Cs2CdBr2Cl2 (space group I4/mmm) was studied in DFT-r2SCAN, where its ε$_∞$ (r2SCAN) equals 2.96.

Within r²SCAN+rVV10, trigonal HfSeS (space group P3m1, no. 156) is found to have a V/N of 23.8 Å^3/atom.

tetragonal LiAgO (space group I4/mmm, no. 139) was studied in DFT-r2SCAN, where its calculated smallest valence-to-conduction band separation at the same k-point equals 2.06 eV.

hexagonal AlTi$_4$N$_3$ (space group P6$_3$/mmc, no. 194) was studied in DFT-r2SCAN, where its formation energy from the elements equals -1.64 eV per atom.

Within DFT-r2SCAN, hexagonal MgCo$_6$Si$_6$ (space group P6/mmm, no. 191) is found to have a calculated density of 6.01 g cm⁻³, a formation energy with respect to competing phases of 108 meV atom⁻¹, an atomization energy per atom of 4.80 eV per atom and a DOS at E$_F$ of 0.32 per eV per atom.

Within DFT-r2SCAN, orthorhombic TaIr$_7$ (space group Fmmm, no. 69) is found to have a V/N of 14.6 Å^3/atom.

tetragonal LiZn$_2$AlTe$_4$ (space group I-42m, no. 121) was studied in r²SCAN+rVV10, where its magnetization M equals 0.00 Bohr magnetons per atom.

triclinic CaCeMoO$_6$ (space group P-1, no. 2) (non-spin-polarized) was studied in r²SCAN+U, where its calculated density equals 5.30 g cm⁻³.

orthorhombic K$_2$AuBi (space group Cmcm, no. 63) was studied in r²SCAN+rVV10, where its magnetization M equals 0.00 Bohr magnetons per atom.

Within r²SCAN+U, rhombohedral MgMnO$_3$ (space group R-3, no. 148) is found to have a magnetization M of 0.60 Bohr magnetons per atom.

Within DFT-PBEsol, hexagonal V$_2$Mn$_2$AlC$_3$ (space group P6$_3$/mmc, no. 194) is found to have a V/N of 9.8 Å^3/atom.

Within r²SCAN+rVV10, TiSnF8 (space group Pc) is found to have a calculated density of 4.12 g cm⁻³, a formation energy with respect to competing phases of 36 meV atom⁻¹ and an atomization energy per atom of 4.67 eV per atom.

monoclinic SrN (space group C2/m, no. 12) was studied in DFT-r2SCAN, where its calculated smallest valence-to-conduction band separation at the same k-point equals 0.66 eV.

Within r²SCAN+U, triclinic Cr$_3$F$_7$ (space group P-1, no. 2) is found to have a calculated energy gap of 2.43 eV.

cubic Co$_2$RhSn (space group F-43m, no. 216) was studied in DFT-r2SCAN, where its V/N equals 14.0 Å^3/atom.

Within r²SCAN+rVV10, NiCN2 (space group Pnnm) is found to have a largest atomic magnetic moment of 1.53 Bohr magnetons, a μ_0M_s of 0.00 T and an energy change from FM to the most stable non-FM ordering of -74.2 meV per magnetic atom.

orthorhombic LaV$_2$Ru$_2$Be (space group Cmcm, no. 63) was studied in r²SCAN+rVV10, where its magnetization M equals 0.00 Bohr magnetons per atom.

triclinic H2IBrO2 (space group P-1, No. 2) was studied in PBE+D3, where its magnetization M equals 0.00 Bohr magnetons per atom.

tetragonal Be4YKN4 (space group P4/mcc, No. 124) was studied in DFT-HSE06, where its calculated energy gap equals 3.38 eV.

Within r²SCAN+rVV10, tetragonal RaS·8H$_2$O (space group P4, no. 75) is found to have a formation energy from the elements of -1.14 eV per atom.

Li4NCl (space group R-3m) was studied in r²SCAN+rVV10, where its calculated energy gap equals 2.20 eV.

Within DFT-HSE06, tetragonal CsLiBr$_2$ (space group P4/nmm, no. 129) is found to have a calculated energy gap of 5.40 eV.

Within DFT-r2SCAN, triclinic LiSeO$_3$F (space group P1, no. 1) is found to have a formation energy from the elements of -1.34 eV per atom.

orthorhombic KCoN (space group Pnma, no. 62) was studied in DFT-r2SCAN, where its V/N equals 23.0 Å^3/atom.

trigonal cadmium hexacyanoosmate(II) (space group #162) was studied in DFT-r2SCAN, where its calculated smallest valence-to-conduction band separation at the same k-point equals 2.96 eV.

fergusonite LuNbO4 (space group C2/c) was studied in r²SCANh, where its calculated smallest valence-to-conduction band separation at the same k-point equals 5.13 eV, its calculated density equals 7.78 g cm⁻³ and its formation energy with respect to competing phases equals -107 meV atom⁻¹.

delafossite CoPdO$_2$ (space group R-3m, no. 166) was studied in DFT-r2SCAN, where its formation energy from the elements equals -1.07 eV per atom.

orthorhombic LiMnS$_2$ (space group Pnnm, no. 58) was studied in DFT-r2SCAN, where its magnetization M equals 0.00 Bohr magnetons per atom.

tetragonal CaBeSi (space group I4$_1$md, no. 109) was studied in DFT-r2SCAN, where its V/N equals 18.8 Å^3/atom.

orthorhombic BaTbAgTe$_3$ (space group Cmcm, no. 63) was studied in DFT-r2SCAN, where its calculated density equals 6.62 g cm⁻³ and its formation energy with respect to competing phases equals -29 meV atom⁻¹.

monoclinic CsAlTi$_2$O$_6$ (space group C2/c, no. 15) was studied in r²SCAN+rVV10, where its K$_0$ equals 87 GPa.

Within DFT-r2SCAN, orthorhombic NpFeB$_4$ (space group Pbam, no. 55) is found to have a formation energy from the elements of -0.52 eV per atom.